{"formula": "C", "sg": "No. 227", "case": "hydrogen interstitial, neutral, 1 unpaired electron, 1e20 defects/cm³", "xc": "r²SCAN + T-matrix and Boltzmann transport", "remark": "this method missed its lab check; leaves out scattering by the defect's spin or reorientation", "lattice thermal conductivity at 200 K [W/(m K)]": 2640, "lattice thermal conductivity at 400 K [W/(m K)]": 872, "lattice thermal conductivity at 600 K [W/(m K)]": 625}
{"formula": "3C-CSi", "case": "iron interstitial, charge +2, no free-carrier scattering, 1e20 defects/cm³", "xc": "r²SCAN + T-matrix and Boltzmann transport", "remark": "this method missed its lab check on dopants that give free carriers; the defect's scattering is probably a little low; may not be converged in the phonon mesh", "lattice thermal conductivity at 200 K [W/(m K)]": 378, "lattice thermal conductivity at 400 K [W/(m K)]": 198, "lattice thermal conductivity at 600 K [W/(m K)]": 139}